Within r2SCAN+rVV10, amorphous Sn–Sb–Se (8 at.% Sn, 27 at.% Sb and 65 at.% Se) (remark: a learned potential made the glass) is found to have a harmonic heat capacity (500 K) of 0.263 J/(g K) and a harmonic heat capacity (600 K) of 0.264 J/(g K). amorphous Ta80Si20 was studied in r2SCAN meta-GGA (remark: a learned potential made the glass), where its harmonic heat capacity (100 K) equals 0.109 J/(g K), its harmonic heat capacity (150 K) equals 0.132 J/(g K), its harmonic heat capacity (200 K) equals 0.144 J/(g K), its harmonic heat capacity (250 K) equals 0.151 J/(g K), its harmonic heat capacity (300 K) equals 0.155 J/(g K) and its harmonic heat capacity (400 K) equals 0.159 J/(g K). amorphous Sb–Se (34 at.% Sb and 66 at.% Se) was studied in r2SCAN+rVV10 (remark: a learned potential made the glass), where its harmonic heat capacity (100 K) equals 0.205 J/(g K), its harmonic heat capacity (150 K) equals 0.234 J/(g K), its harmonic heat capacity (200 K) equals 0.247 J/(g K), its harmonic heat capacity (250 K) equals 0.254 J/(g K), its harmonic heat capacity (300 K) equals 0.257 J/(g K) and its harmonic heat capacity (400 K) equals 0.261 J/(g K). amorphous Sb–Se–S (23 at.% Sb, 51 at.% Se and 26 at.% S) was studied in r2SCAN+rVV10 (remark: a learned potential made the glass), where its harmonic heat capacity (500 K) equals 0.318 J/(g K) and its harmonic heat capacity (600 K) equals 0.321 J/(g K). Within r2SCAN+rVV10, amorphous C76Si14O10 at 2.637 g/cm³ (remark: a learned potential made the glass) is found to have a harmonic heat capacity (500 K) of 1.13 J/(g K) and a harmonic heat capacity (600 K) of 1.26 J/(g K). Within r2SCAN+rVV10, amorphous tantalum germanium oxide (Ge/(Ta+Ge) = 0.39) (remark: a learned potential made the glass) is found to have a harmonic heat capacity (500 K) of 0.408 J/(g K) and a harmonic heat capacity (600 K) of 0.424 J/(g K). amorphous Ti51Al49 oxide was studied in r2SCAN+rVV10 (remark: a learned potential made the glass), where its harmonic heat capacity (500 K) equals 0.895 J/(g K) and its harmonic heat capacity (600 K) equals 0.936 J/(g K). Within r2SCAN meta-GGA, amorphous W–Mo (63 at.% W and 37 at.% Mo) (remark: a learned potential made the glass; some cells are partly ordered) is found to have a harmonic heat capacity (500 K) of 0.162 J/(g K) and a harmonic heat capacity (600 K) of 0.163 J/(g K). amorphous AlSiYON (13.9 at.% Al, 13.2 at.% Si, 11.6 at.% Y, 54.5 at.% O and 6.7 at.% N) was studied in r2SCAN+rVV10 (remark: a learned potential made the glass), where its harmonic heat capacity (500 K) equals 0.758 J/(g K) and its harmonic heat capacity (600 K) equals 0.797 J/(g K). Within r2SCAN+rVV10, amorphous Ge29Si18Se53 (remark: a learned potential made the glass) is found to have a harmonic heat capacity (500 K) of 0.355 J/(g K) and a harmonic heat capacity (600 K) of 0.359 J/(g K). Within r2SCAN meta-GGA, amorphous Fe–B (71 at.% Fe and 29 at.% B) (remark: a learned potential made the glass) is found to have a harmonic heat capacity (500 K) of 0.540 J/(g K) and a harmonic heat capacity (600 K) of 0.552 J/(g K). amorphous Fe–Zr–B (57 at.% Fe, 8 at.% Zr and 35 at.% B) was studied in r2SCAN meta-GGA (remark: a learned potential made the glass), where its harmonic heat capacity (100 K) equals 0.218 J/(g K), its harmonic heat capacity (150 K) equals 0.322 J/(g K), its harmonic heat capacity (200 K) equals 0.391 J/(g K), its harmonic heat capacity (250 K) equals 0.439 J/(g K), its harmonic heat capacity (300 K) equals 0.472 J/(g K) and its harmonic heat capacity (400 K) equals 0.511 J/(g K). amorphous W–Ni–B–P (35 at.% W, 25 at.% Ni, 15 at.% B and 25 at.% P) was studied in r2SCAN meta-GGA (remark: a learned potential made the glass), where its harmonic heat capacity (500 K) equals 0.265 J/(g K) and its harmonic heat capacity (600 K) equals 0.270 J/(g K). Within r2SCAN+rVV10, amorphous C80Si20 at 2.629 g/cm³ (remark: a learned potential made the glass) is found to have a harmonic heat capacity (500 K) of 1.12 J/(g K) and a harmonic heat capacity (600 K) of 1.24 J/(g K). Within r2SCAN+rVV10, amorphous B$_{0.368}$C$_{0.632}$:H (32 at.% H, ρ = 2.374 g/cm³) (remark: a learned potential made the glass; the glass is under strong stress) is found to have a harmonic heat capacity (100 K) of 0.145 J/(g K), a harmonic heat capacity (150 K) of 0.326 J/(g K), a harmonic heat capacity (200 K) of 0.535 J/(g K), a harmonic heat capacity (250 K) of 0.754 J/(g K), a harmonic heat capacity (300 K) of 0.970 J/(g K) and a harmonic heat capacity (400 K) of 1.36 J/(g K). Within r2SCAN meta-GGA, amorphous Ni–W–B (50 at.% Ni, 15 at.% W and 35 at.% B) (remark: a learned potential made the glass) is found to have a harmonic heat capacity (500 K) of 0.378 J/(g K) and a harmonic heat capacity (600 K) of 0.387 J/(g K). amorphous tantalum niobium silicon oxide (Nb/(Ta+Nb+Si) = 0.36, Si/(Ta+Nb+Si) = 0.1) was studied in r2SCAN+rVV10 (remark: a learned potential made the glass), where its harmonic heat capacity (500 K) equals 0.433 J/(g K) and its harmonic heat capacity (600 K) equals 0.450 J/(g K). amorphous TiCu (atomic ratio Ti:Cu = 50:50) was studied in r2SCAN meta-GGA (remark: a learned potential made the glass), where its harmonic heat capacity (100 K) equals 0.269 J/(g K), its harmonic heat capacity (150 K) equals 0.348 J/(g K), its harmonic heat capacity (200 K) equals 0.387 J/(g K), its harmonic heat capacity (250 K) equals 0.407 J/(g K), its harmonic heat capacity (300 K) equals 0.419 J/(g K) and its harmonic heat capacity (400 K) equals 0.431 J/(g K). amorphous Ni–Si (64 at.% Ni and 36 at.% Si) was studied in r2SCAN meta-GGA (remark: a learned potential made the glass; some cells are partly ordered), where its harmonic heat capacity (500 K) equals 0.500 J/(g K) and its harmonic heat capacity (600 K) equals 0.507 J/(g K). amorphous SiBON (33.8 at.% Si, 6.4 at.% B, 24.5 at.% O and 35.2 at.% N) was studied in r2SCAN+rVV10 (remark: a learned potential made the glass), where its harmonic heat capacity (100 K) equals 0.189 J/(g K), its harmonic heat capacity (150 K) equals 0.344 J/(g K), its harmonic heat capacity (200 K) equals 0.485 J/(g K), its harmonic heat capacity (250 K) equals 0.610 J/(g K), its harmonic heat capacity (300 K) equals 0.717 J/(g K) and its harmonic heat capacity (400 K) equals 0.881 J/(g K). Within r2SCAN+rVV10, amorphous Sb–Te–Se–S (24 at.% Sb, 26 at.% Te, 22 at.% Se and 28 at.% S) (remark: a learned potential made the glass) is found to have a harmonic heat capacity (100 K) of 0.203 J/(g K), a harmonic heat capacity (150 K) of 0.237 J/(g K), a harmonic heat capacity (200 K) of 0.254 J/(g K), a harmonic heat capacity (250 K) of 0.262 J/(g K), a harmonic heat capacity (300 K) of 0.268 J/(g K) and a harmonic heat capacity (400 K) of 0.273 J/(g K). amorphous Si–Sb–Te–Se (27 at.% Si, 28 at.% Sb, 10 at.% Te and 35 at.% Se) was studied in r2SCAN+rVV10 (remark: a learned potential made the glass), where its harmonic heat capacity (500 K) equals 0.294 J/(g K) and its harmonic heat capacity (600 K) equals 0.297 J/(g K). amorphous aluminum silicon yttrium phosphorus oxide (Si/(Al+Si+Y+P) = 0.3, Y/(Al+Si+Y+P) = 0.26, P/(Al+Si+Y+P) = 0.14) was studied in r2SCAN+rVV10 (remark: a learned potential made the glass), where its harmonic heat capacity (500 K) equals 0.786 J/(g K) and its harmonic heat capacity (600 K) equals 0.829 J/(g K). amorphous silicon calcium oxide (Ca/(Si+Ca) = 0.47) was studied in r2SCAN+rVV10 (remark: a learned potential made the glass), where its harmonic heat capacity (100 K) equals 0.294 J/(g K), its harmonic heat capacity (150 K) equals 0.448 J/(g K), its harmonic heat capacity (200 K) equals 0.566 J/(g K), its harmonic heat capacity (250 K) equals 0.658 J/(g K), its harmonic heat capacity (300 K) equals 0.732 J/(g K) and its harmonic heat capacity (400 K) equals 0.837 J/(g K). amorphous Ta73Al27 oxide was studied in r2SCAN+rVV10 (remark: a learned potential made the glass), where its harmonic heat capacity (500 K) equals 0.398 J/(g K) and its harmonic heat capacity (600 K) equals 0.415 J/(g K). Within r2SCAN+rVV10, amorphous hafnium silicon magnesium oxide (Si/(Hf+Si+Mg) = 0.35, Mg/(Hf+Si+Mg) = 0.08) (remark: a learned potential made the glass) is found to have a harmonic heat capacity (500 K) of 0.431 J/(g K) and a harmonic heat capacity (600 K) of 0.451 J/(g K). Within r2SCAN meta-GGA, amorphous Fe–Hf–B (64 at.% Fe, 19 at.% Hf and 17 at.% B) (remark: a learned potential made the glass) is found to have a harmonic heat capacity (100 K) of 0.176 J/(g K), a harmonic heat capacity (150 K) of 0.235 J/(g K), a harmonic heat capacity (200 K) of 0.270 J/(g K), a harmonic heat capacity (250 K) of 0.291 J/(g K), a harmonic heat capacity (300 K) of 0.305 J/(g K) and a harmonic heat capacity (400 K) of 0.321 J/(g K). amorphous Ge–Se–S (28 at.% Ge, 49 at.% Se and 23 at.% S) was studied in r2SCAN+rVV10 (remark: a learned potential made the glass), where its harmonic heat capacity (100 K) equals 0.229 J/(g K), its harmonic heat capacity (150 K) equals 0.285 J/(g K), its harmonic heat capacity (200 K) equals 0.317 J/(g K), its harmonic heat capacity (250 K) equals 0.335 J/(g K), its harmonic heat capacity (300 K) equals 0.346 J/(g K) and its harmonic heat capacity (400 K) equals 0.358 J/(g K). amorphous hafnium silicon strontium oxide (Si/(Hf+Si+Sr) = 0.32, Sr/(Hf+Si+Sr) = 0.16) was studied in r2SCAN+rVV10 (remark: a learned potential made the glass), where its harmonic heat capacity (100 K) equals 0.150 J/(g K), its harmonic heat capacity (150 K) equals 0.219 J/(g K), its harmonic heat capacity (200 K) equals 0.273 J/(g K), its harmonic heat capacity (250 K) equals 0.315 J/(g K), its harmonic heat capacity (300 K) equals 0.347 J/(g K) and its harmonic heat capacity (400 K) equals 0.392 J/(g K). amorphous tin indium zirconium zinc oxide (In/(Sn+In+Zr+Zn) = 0.35, Zr/(Sn+In+Zr+Zn) = 0.17, Zn/(Sn+In+Zr+Zn) = 0.12) was studied in r2SCAN+rVV10 (remark: a learned potential made the glass), where its harmonic heat capacity (100 K) equals 0.168 J/(g K), its harmonic heat capacity (150 K) equals 0.250 J/(g K), its harmonic heat capacity (200 K) equals 0.312 J/(g K), its harmonic heat capacity (250 K) equals 0.358 J/(g K), its harmonic heat capacity (300 K) equals 0.391 J/(g K) and its harmonic heat capacity (400 K) equals 0.433 J/(g K). amorphous Sn51In41W8 oxide was studied in r2SCAN+rVV10 (remark: a learned potential made the glass), where its harmonic heat capacity (500 K) equals 0.421 J/(g K) and its harmonic heat capacity (600 K) equals 0.435 J/(g K). amorphous Ge–Se (11 at.% Ge and 89 at.% Se) was studied in r2SCAN+rVV10 (remark: a learned potential made the glass), where its harmonic heat capacity (500 K) equals 0.313 J/(g K) and its harmonic heat capacity (600 K) equals 0.314 J/(g K).